r²SCAN+rVV10 gives neutral V<sub>Sb</sub> in RbSbYb [#129] (Sb-rich) a formation enthalpy of 4.25 eV.

r2SCAN gives neutral V<sub>Ba</sub> in BaGePd [#198] (Ba-rich) a formation enthalpy of 3.32 eV.

r2SCAN gives a neutral Ta vacancy in rock-salt TaC [Fm-3m] (Ta-rich) a formation enthalpy of 3.24 eV.

r2SCAN predicts that a neutral Al vacancy in Y3Ag2Al7 [R-3m] (site 18h at 0.16 0.84 0.25, Al-rich) (remark: ends as Ag on Al's site beside a vacancy of Ag) has a formation enthalpy of 1.42 eV.

r2SCAN predicts that neutral V<sub>C</sub> in CRh<sub>3</sub>Tm [#221] (C-rich) has a formation enthalpy of -1.05 eV.

r2SCAN predicts that neutral V<sub>Ti</sub> in CsCl-type RuTi (Ti-rich) has a formation enthalpy of 3.96 eV.

r2SCAN gives a neutral Zn vacancy in Zn2SeS [P-4m2] (Zn-rich) a formation enthalpy of 4.04 eV.

r2SCAN predicts that neutral V<sub>Pd</sub> in Ga<sub>2</sub>Pd<sub>5</sub>Sr [#71] (site 2d at 0.5 0 0.5, Pd-rich) has a formation enthalpy of 1.37 eV.

r2SCAN gives neutral V<sub>Mg</sub> in sellaite (F<sub>2</sub>Mg) (Mg-rich) a formation enthalpy of 14.41 eV.

r2SCAN gives a neutral Al vacancy in AgZn2AlSe4 [I-42m] (Al-rich) a formation enthalpy of 4.79 eV.

r2SCAN predicts that a neutral Pd vacancy in MnPd2 [Pnma] (site 4c at 0.1 0.25 0.76, Pd-rich) has a formation enthalpy of 1.63 eV.

r²SCAN+rVV10 predicts that a neutral N vacancy in antiperovskite La3InN [Pm-3m] (N-rich) has a formation enthalpy of 4.23 eV.

r2SCAN predicts that a neutral N vacancy in Mo2N [I41/amd] (N-rich) has a formation enthalpy of 0.47 eV.

r2SCAN gives neutral V<sub>Cu</sub> in triclinic CuO<sub>4</sub>W (Cu-rich) a formation enthalpy of 3.54 eV.

r2SCAN predicts that a neutral Ag vacancy in AgZnAsS3 [Cc] (Ag-rich) has a formation enthalpy of 1.17 eV.

r2SCAN predicts that neutral V<sub>O</sub> in pseudowollastonite-type GeO<sub>3</sub>Sr (site 8f at 0.05 0.06 0.9, O-rich) has a formation enthalpy of 3.40 eV.